DFT results

| compound | symmetry | system | method | remark | result |
|---|---|---|---|---|---|
| hexagonal Zn₃Au₃Ca | P6₃/m | (0001) slab, t_film = 8.4 Å | HSE12 | doubtful: it includes the strain energy of another functional's geometry | surface formation energy 0.87 J/m² |
| monoclinic ordered PbSr₀.₅Ca₀.₅Te₂ | P2/m | - | PBEsol | - | transverse elastic wave velocity in the polycrystal 1.883 km/s; ΘD (elastic) 192.9 K |
| tetragonal In₂K₃Br₅ | I4/mmm | neutral In-on-K antisite (In_K) (site 1 of 2), 30-atom host supercell, chemical potentials taken from the elemental phases | PET-OMat-S (machine-learned potential) | - | formation energy 2.21 eV |
| monoclinic PtZrHfSe₆ | Cm | substitutional Cr impurity at the Pt site (Cr_Pt), doped with 16.7% chromium | HSE06 | doubtful: the k-mesh, or the interpolation on it, may be too coarse | net spin magnetization integrated over the cell 2 μ_B |
| Sc2IrCo | Fm-3m | neutral Co-on-Ir antisite, 32-atom cell | HISS | - | DOS near EF (about ±0.4 eV) 0.311 states/eV per atom; spin polarization near EF -16.67 %; net spin magnetization integrated over the cell 1.966 μ_B; maximum atom-resolved spin moment 1.596 μ_B |
| trigonal Al₈YCa₃ | P3m1 | substitutional Ti impurity at the Ca site (Ti_Ca) (next to 12 Al and 4 Ca), 1 of 9 replaced | EV93 | - | DOS near EF (about ±0.4 eV) 0.534 states/eV per atom |
| Nb3Rh | Fm-3m | (110) surface, 4.5 Å film | PBEsol | - | surface formation energy 2.36 J/m² |
| orthorhombic Al₅Rh₆Mn | Cmmm | - | r2SCAN | - | net spin moment 0.39 μB per atom |
| Mg2GaBiO6 | R3 | neutral Ga vacancy, 40-atom cell, from the pure elements | HSE06 | doubtful: it includes the strain energy of another functional's geometry | formation energy 10.09 eV |
| Ba2CdSe2F2 | P-4m2 | S substituting for F (site 1 of 2), 1 in 8 | DD-r²SCANH | - | theoretical maximum gap around the Fermi energy 2.176 eV; theoretical electronic gap between occupied and empty levels 0.705 eV; net spin magnetization integrated over the cell 1 μ_B; maximum atom-resolved spin moment 0.596 μ_B |
| trigonal PtY₃Mg₃Si₂ | P31m | - | MS0 | - | DOS near EF (about ±0.4 eV) 0.351 states/eV per atom |
| monoclinic InPd₂AgNi | Cm | - | r2SCAN | - | V/N 16.2 Å³/atom |
| monoclinic VWMo₂Se₅Te₃ | Pm | - | r²SCAN+D3(BJ) | - | V/N 22.3 Å³/atom |
| monoclinic ordered In₀.₅Ga₀.₅Se₀.₁₂₅Te₀.₈₇₅ | Pm | substitutional Ge impurity at the Ga site (Ge_Ga) (site 2 of 4), 1 of 8 replaced | LDA | doubtful: it includes the strain energy of another functional's geometry | substitutional energy 1.21 eV |
| tetragonal Cu₅Au₄ | I4/mmm | - | MS-B86bl | - | DOS near EF (about ±0.4 eV) 0.275 states/eV per atom |
| monoclinic VMo₂Se₅Te | Cm | - | r²SCAN+D3(BJ) | - | net spin moment 0.10 μB per atom |